First-principles data

| Crystal | System | Theory | Remark | Work function of the unfunctionalized surface [eV] |
|---|---|---|---|---|
| bare Pd(111) surface | ordered monolayer of the carboxylic acid C11H5F17O2 (R-COOH → RCOO* + ½ H2, R = 1H,1H,2H,2H-perfluorodecyl), grafting density 3.05 molecules/nm², 1 per simulation cell | optB88-vdW on rev-vdW-DF2 geometries | not checked against measurements; r2SCAN+rVV10's magnetism here may be an artefact; noisy by about 0.05 eV | 5.59 |
| bare Rh(111) | ordered monolayer of the phosphonic acid C6H7O3P (R-PO(OH)2 → RPO3* + H2, R = phenyl), 4.6 molecules per nm², 2 per cell | optB88-vdW on rev-vdW-DF2 geometries | not checked against measurements; noisy by about 0.05 eV | 5.47 |
| bare Ag(111) surface | ordered monolayer of the alkyne C6H10 (R-C≡CH → RCC* + ½ H2, R = butyl), grafting density 3.97 molecules/nm², 2 per simulation cell | optB88-vdW on rev-vdW-DF2 geometries | not checked against measurements; noisy by about 0.05 eV | 4.80 |
| bare RuAl(110) | ordered monolayer of the thiol C11H25NS (R-SH → RS* + ½ H2, R = 11-aminoundecyl), 3.19 molecules per nm², 2 per cell | optB88-vdW on rev-vdW-DF2 geometries | not checked against measurements; r2SCAN+rVV10's magnetism here may be an artefact; noisy by about 0.05 eV | 4.92 |
| bare WC(0001), ending in W | ordered monolayer of the thiol C18H38S (R-SH → RS* + ½ H2, R = octadecyl), 5.47 molecules per nm², 2 per cell | optB88-vdW on rev-vdW-DF2 geometries | not checked against measurements; noisy by about 0.05 eV | 5.08 |
| bare tetragonal W2N(001), of the β-Mo2N type | ordered monolayer of the amine C18H39N (R-NH2 → RNH2*, R = octadecyl), 5.46 molecules per nm², 1 per cell | r²SCAN+rVV10 on rev-vdW-DF2 geometries | not checked against measurements | 3.92 |
| bare Al(111) surface | ordered monolayer of the thiol C12H26S (R-SH → RS* + ½ H2, R = dodecyl), grafting density 3.63 molecules/nm², 1 per simulation cell | r²SCAN+rVV10 on rev-vdW-DF2 geometries | not checked against measurements | 4.17 |
| pristine RuO$_{2}$(110) | ordered monolayer of the sulfonic acid C12H26O3S (R-SO3H → RSO3* + H*, R = dodecyl, H* on a surface anion), grafting density 5.1 molecules/nm², 2 per simulation cell | rev-vdW-DF2 | not checked against measurements; r2SCAN+rVV10's magnetism here may be an artefact | 5.69 |
| bare NiAl(110) | ordered monolayer of the thiol C7H8S (R-SH → RS* + ½ H2, R = benzyl), 3.46 molecules per nm², 2 per cell | optB88-vdW on rev-vdW-DF2 geometries | not checked against measurements; noisy by about 0.05 eV | 4.88 |
| bare Pt(111) surface | ordered monolayer of the phosphonic acid C18H39O3P (R-PO(OH)2 → RPO3H* + ½ H2, R = octadecyl), grafting density 5 molecules/nm², 1 per simulation cell | optB88-vdW on rev-vdW-DF2 geometries | not checked against measurements; noisy by about 0.05 eV | 5.99 |
| bare Ni(111) surface | ordered monolayer of the carboxylic acid C3H6O2 (R-COOH → RCOO* + ½ H2, R = ethyl), grafting density 4.81 molecules/nm², 1 per simulation cell | optB88-vdW on rev-vdW-DF2 geometries | not checked against measurements; noisy by about 0.05 eV | 5.38 |
| bare Ti(0001) surface | ordered monolayer of the amine C6H7N (R-NH2 → RNH2*, R = phenyl), grafting density 3.37 molecules/nm², 1 per simulation cell | r²SCAN+rVV10 on rev-vdW-DF2 geometries | not checked against measurements; r2SCAN+rVV10's magnetism here may be an artefact | 4.63 |
| bare Ir(111) surface | ordered monolayer of the amine C8H19N (R-NH2 → RNH2*, R = octyl), grafting density 5.24 molecules/nm², 1 per simulation cell | r²SCAN+rVV10 on rev-vdW-DF2 geometries | not checked against measurements | 5.64 |
| bare θ-TaN(0001), ending in Ta | ordered monolayer of the carboxylic acid C9H18O2 (R-COOH → RCOO* + ½ H2, R = octyl), 3.84 molecules per nm², 2 per cell | r²SCAN+rVV10 on rev-vdW-DF2 geometries | not checked against measurements | 5.24 |